Computed values

| Compound | Symmetry | Theory | Result |
|---|---|---|---|
| orthorhombic Sc$_{2}$InN$_{3}$ | Immm | PET-OMat-S (machine-learned potential) | lowest ω$_{opt}$(Γ) (< 0 if imaginary) 137.4 cm-1; lattice thermal conductivity at 300 K, averaged over x, y and z 11.38 W/(m·K); isotopically pure lattice thermal conductivity κ$_{pure}$ at 300 K, averaged over x, y and z 11.39 W/(m·K) |
| orthorhombic IrAl$_{7}$ | Pmmm | DFT (PBEsol) | lowest ω$_{opt}$(Γ) (< 0 if imaginary) 85.42 cm-1 |